Within r2SCAN+rVV10, amorphous silicon barium magnesium oxynitride (Ba/(Si+Ba+Mg) = 0.19, Mg/(Si+Ba+Mg) = 0.09, N/(N+O) = 0.59) (remark: a learned potential made the glass) is found to have a harmonic lattice specific heat C_V at 100 K of 0.194 kJ/(kg K), a harmonic lattice specific heat C_V at 150 K of 0.299 kJ/(kg K), a harmonic lattice specific heat C_V at 200 K of 0.391 kJ/(kg K), a harmonic lattice specific heat C_V at 250 K of 0.469 kJ/(kg K), a harmonic lattice specific heat C_V at 300 K of 0.533 kJ/(kg K) and a harmonic lattice specific heat C_V at 400 K of 0.627 kJ/(kg K).

Within r2SCAN+rVV10, amorphous Al53Hf47 oxynitride with 42% N (remark: a learned potential made the glass) is found to have a harmonic lattice specific heat C_V at 500 K of 0.436 kJ/(kg K) and a harmonic lattice specific heat C_V at 600 K of 0.455 kJ/(kg K).

Within r2SCAN+rVV10, amorphous Zr89Ti11 oxide (remark: a learned potential made the glass) is found to have a harmonic lattice specific heat C_V at 500 K of 0.564 kJ/(kg K) and a harmonic lattice specific heat C_V at 600 K of 0.583 kJ/(kg K).

Within r2SCAN+rVV10, amorphous Si71K29 oxide (remark: a learned potential made the glass) is found to have a harmonic lattice specific heat C_V at 100 K of 0.322 kJ/(kg K), a harmonic lattice specific heat C_V at 150 K of 0.457 kJ/(kg K), a harmonic lattice specific heat C_V at 200 K of 0.566 kJ/(kg K), a harmonic lattice specific heat C_V at 250 K of 0.656 kJ/(kg K), a harmonic lattice specific heat C_V at 300 K of 0.731 kJ/(kg K) and a harmonic lattice specific heat C_V at 400 K of 0.845 kJ/(kg K).

amorphous Se0.57Ge0.38Sn0.05 was studied in r2SCAN+rVV10 (remark: a learned potential made the glass), where its harmonic lattice specific heat C_V at 500 K equals 0.312 kJ/(kg K) and its harmonic lattice specific heat C_V at 600 K equals 0.314 kJ/(kg K).

amorphous Se0.56Sb0.39Ge0.05 was studied in r2SCAN+rVV10 (remark: a learned potential made the glass), where its harmonic lattice specific heat C_V at 100 K equals 0.199 kJ/(kg K), its harmonic lattice specific heat C_V at 150 K equals 0.228 kJ/(kg K), its harmonic lattice specific heat C_V at 200 K equals 0.242 kJ/(kg K), its harmonic lattice specific heat C_V at 250 K equals 0.248 kJ/(kg K), its harmonic lattice specific heat C_V at 300 K equals 0.252 kJ/(kg K) and its harmonic lattice specific heat C_V at 400 K equals 0.256 kJ/(kg K).

amorphous La0.44Ta0.31Al0.25O1.81 was studied in r2SCAN+rVV10 (remark: a learned potential made the glass), where its harmonic lattice specific heat C_V at 500 K equals 0.408 kJ/(kg K) and its harmonic lattice specific heat C_V at 600 K equals 0.422 kJ/(kg K).

Within r2SCAN, amorphous Fe0.72B0.2Ta0.08 (remark: a learned potential made the glass) is found to have a harmonic lattice specific heat C_V at 100 K of 0.200 kJ/(kg K), a harmonic lattice specific heat C_V at 150 K of 0.280 kJ/(kg K), a harmonic lattice specific heat C_V at 200 K of 0.328 kJ/(kg K), a harmonic lattice specific heat C_V at 250 K of 0.359 kJ/(kg K), a harmonic lattice specific heat C_V at 300 K of 0.379 kJ/(kg K) and a harmonic lattice specific heat C_V at 400 K of 0.402 kJ/(kg K).

amorphous Co0.82P0.18 was studied in r2SCAN (remark: a learned potential made the glass), where its harmonic lattice specific heat C_V at 500 K equals 0.446 kJ/(kg K) and its harmonic lattice specific heat C_V at 600 K equals 0.451 kJ/(kg K).

amorphous Co0.66B0.28C0.06 was studied in r2SCAN (remark: a learned potential made the glass), where its harmonic lattice specific heat C_V at 100 K equals 0.216 kJ/(kg K), its harmonic lattice specific heat C_V at 150 K equals 0.321 kJ/(kg K), its harmonic lattice specific heat C_V at 200 K equals 0.392 kJ/(kg K), its harmonic lattice specific heat C_V at 250 K equals 0.441 kJ/(kg K), its harmonic lattice specific heat C_V at 300 K equals 0.475 kJ/(kg K) and its harmonic lattice specific heat C_V at 400 K equals 0.516 kJ/(kg K).

Within r2SCAN+rVV10, amorphous silicon magnesium oxynitride (Mg/(Si+Mg) = 0.05, N/(N+O) = 0.16) (remark: a learned potential made the glass; the cells have voids) is found to have a harmonic lattice specific heat C_V at 500 K of 0.972 kJ/(kg K) and a harmonic lattice specific heat C_V at 600 K of 1.04 kJ/(kg K).

amorphous Te0.58Ge0.31Sb0.11 was studied in r2SCAN+rVV10 (remark: a learned potential made the glass), where its harmonic lattice specific heat C_V at 100 K equals 0.184 kJ/(kg K), its harmonic lattice specific heat C_V at 150 K equals 0.205 kJ/(kg K), its harmonic lattice specific heat C_V at 200 K equals 0.214 kJ/(kg K), its harmonic lattice specific heat C_V at 250 K equals 0.218 kJ/(kg K), its harmonic lattice specific heat C_V at 300 K equals 0.221 kJ/(kg K) and its harmonic lattice specific heat C_V at 400 K equals 0.223 kJ/(kg K).